crystal, space group, method, result
C11H10Br2O2, P-1, r²SCAN+rVV10, E_f -0.19 eV atom⁻¹
Ag15In4Sb, #123, DFT-r2SCAN, Ag-4d N(EF) per eV per Ag atom 0.044; In-5s N(EF) per eV per In atom 0.098; In-5p N(EF) per eV per In atom 0.51; Sb-5s N(EF) per eV per Sb atom 0.046; Sb-5p N(EF) per eV per Sb atom 0.59
NiAlON, P4/nmm, DFT-r2SCAN, ρλ product along the least favorable axis 223 ×10⁻¹⁶ Ω m²
SrY2Si3O10, P-1, DFT-r2SCAN, electron occupation of the 4d subshell per yttrium atom 1.1; mean energy of the filled yttrium 4d states measured from the valence band edge -2.71 eV; electron occupation of the 3p subshell per silicon atom 0.9; mean energy of the filled silicon 3p states measured from the valence band edge -3.92 eV; electron occupation of the 2p subshell per oxygen atom 5.1; mean energy of the filled oxygen 2p states measured from the valence band edge -2.24 eV
K2BaPuO6, #14, DFT-r2SCAN, E_f -2.29 eV atom⁻¹
cesium ferrate (Cs2FeO4), #62, r²SCAN+U, electron occupation of the 5p subshell per cesium atom 5.9; mean energy of the filled cesium 5p states measured from the valence band edge -6.66 eV; electron occupation of the 3d subshell per iron atom 5.7; mean energy of the filled iron 3d states measured from the valence band edge -4.78 eV; electron occupation of the 2p subshell per oxygen atom 4.8; mean energy of the filled oxygen 2p states measured from the valence band edge -2.23 eV
Sc3Au2Zn7, R-3m, DFT-r2SCAN, N(EF) 0.66 per eV per atom
CuMg(SeO3)2, #12, DFT-r2SCAN, magnetization M 0.00 μ_B/atom
Li2BaSiS4, I-42m, DFT-r2SCAN, size of the S NMR quadrupolar coupling CQ 17.5 MHz; highest zero-field quadrupole resonance frequency of the S nuclei 8.74 MHz
LiTl(BF4)2, R-3, DFT-r2SCAN, r2SCAN gap without SOC 6.43 eV
MgCr2Pd8, C2/m, DFT-r2SCAN, theoretical bandgap energy 0.00 eV
Y2AuSn3, #69, DFT-r2SCAN, hyperbolic window width 0.00 eV; average interband ε₂ between 800 and 2500 nm 33
Mn2HfTe4, #12, r²SCAN+rVV10, largest sphere-integrated spin magnetic moment 4.29 Bohr magnetons
Mg3CdO4, #47, DFT-r2SCAN, "B/G 1.63; P-wave velocity VP 7.64 km/s; transverse acoustic velocity 4.44 km/s; average elastic wave velocity vm 4.92 km/s; Debye temperature θD 672 K; κL,min 1.9 W m-1 K-1"
KRuV2O8, #12, r²SCAN shifted to the HSE06 gap, "refractive index (589 nm, nearly ⊥ ab plane) 2.30; refractive index at 589 nm in a direction 3° from the a axis 2.51; refractive index nb at 589 nm 2.54"
MnZr4(PO4)6, #148, r²SCAN+U, E_VBM − E_VBM(opposite spin) 0.01 eV; opposite-spin CBM relative to the overall CBM 0.27 eV
C20H13BrO2S, #2, r²SCAN+rVV10, mean atomic volume 10.4 Å^3/atom
Rb2ReI2Br4, #87, r²SCAN+rVV10, theoretical bandgap energy 1.73 eV
Li3LaAs2, #164, r²SCAN shifted to the HSE06 gap, refractive index for 589 nm light polarised normal to the c axis 3.79; refractive index for 589 nm light polarised parallel to the c-axis 3.63
InGa3, #194, DFT-r2SCAN, mean atomic volume 20.3 Å^3/atom
Zr8Pd3In, #123, DFT-r2SCAN, real part of the dielectric constant at a wavelength of 633 nm -3.0; ε″(633 nm) 27
β-copper tetraborate, -, DFT-r2SCAN, "B/G 1.56; P-wave velocity VP 10.1 km/s; transverse acoustic velocity 5.92 km/s; average elastic wave velocity vm 6.56 km/s; Debye temperature θD 1001 K; κL,min 3.2 W m-1 K-1"
BaY2In2, #127, DFT-r2SCAN, saturation magnetisation μ_0M_s 0.042 T; spin polarisation P(EF) 16 %
Zr5In4, #193, DFT-r2SCAN, N(EF) 0.78 per eV per atom